Calculations on orthorhombic CaO11V4 [Cmcm] (window: 120 400) with r2SCAN meta-GGA yield a frequency of the most intense Raman mode in the 120–400 cm⁻¹ range of 166 1/cm, a Raman scattering efficiency of the strongest peak in the 120–400 cm⁻¹ range of 634.2 10⁻⁹ per cm and steradian, a differential Raman cross-section per unit volume summed over all non-LO lines between 120 and 400 cm⁻¹ of 1403.2 10⁻⁹ per cm and steradian, an integrated intensity of the strongest Raman peak between 120 and 400 cm⁻¹ relative to the whole spectrum of 23 % and a highest Γ-point phonon frequency without LO–TO splitting of 1077 1/cm.
With r2SCAN meta-GGA, we obtain for cubic AuCl6Ge2Na [Pa-3] (window: 120 400) (remark: with a line 69% as strong at 220 cm⁻¹) a frequency of the most intense Raman mode in the 120–400 cm⁻¹ range of 385 1/cm.